We ran optB88-vdW//rev-vdW-DF2 on the reaction CH3CH(CH3)CH3* → CH3C(CH3)CH3* + H* on Al/Ru-terminated RuAl(110) (remark: the same calculation in rev-vdW-DF2 missed its lab check) and found that its activation energy (E_a) relative to the adsorbed reactant state is 0.98 eV and its transition-state energy referenced to the vapor-phase reactant is 0.33 eV.
When layered hexagonal (held flat) ZnO with Li on 16.7% of the cation sites and In on 16.7% of the cation sites (stress-free, one quasi-random Zn32Li8In8O48 cell) is calculated with DFT (LDA) (remark: not checked against measurements), the relative energy with respect to the wurtzite phase is 54.9 meV per formula unit.
When S trapped at a vacancy of Mo in Mo3Si (Pm-3n) is calculated with PBEsol on rescaled r2SCAN geometries (remark: not checked against measurements), the log₁₀(N_vac/N_host) for a trapped S fraction of 0.5 at T = 100 °C is -81.3, the log₁₀(N_vac/N_host) for a trapped S fraction of 0.5 at T = 400 °C is -45.2 and the log₁₀(N_vac/N_host) for a trapped S fraction of 0.5 at T = 800 °C is -28.4.
When a Ni substitutional on Si (Ni_Si) in sinoite (disilicon dinitride oxide) (net spin 5 μB at charge +1 and 4 μB at charge 0) is calculated with DFT-HSE06 (remark: the spin is unsure; such values missed their lab check), the Franck–Condon energy E_FC in final charge state +1, from the ground-state geometry of initial charge state 0 is 0.69 eV, the Huang–Rhys factor in charge state +1, starting from the geometry of charge state 0 is 12, the effective harmonic phonon energy of the q = +1 potential energy curve in the +1/0 configuration coordinate diagram is 44 meV, the Franck–Condon energy E_FC in final charge state 0, from the ground-state geometry of initial charge state +1 is 0.78 eV, the Huang–Rhys factor in charge state 0, starting from the geometry of charge state +1 is 13 and the effective harmonic phonon energy of the q = 0 potential energy curve in the +1/0 configuration coordinate diagram is 50 meV.